DFT results

Crystal  Case  Theory  Remark  Result
Cl/Al(110) at a coverage of 1.1 atoms/nm²  recoil ejection of Cl from the surface, kick along the outward normal to the Cl atom, which has 1 Cl-Al bond to the surface and is outermost, 0.90 nm² cell at 0 K  RPBE on r2SCAN geometries  the same calculation in r2SCAN missed its lab check on differences between elements' cohesive energies  unrelaxed binding energy of Cl (cost of removal as a neutral atom, all atoms fixed) 3.54 eV
monoclinic HfO2(-111), OH-terminated with 2.3 terminal and 2.3 bridging groups per nm², to which 0.8 HCl per nm² were added  recoil ejection of HfCl from the surface, kick along the outward normal to the group HfCl as a whole, which has 6 Hf-O bonds to the surface and whose Hf lies 2.41 Å below the highest atom, 1.31 nm² cell at 0 K  r2SCAN+rVV10 on r2SCAN geometries  not checked against measurements  frozen-geometry removal energy E_rem of neutral HfCl 21.89 eV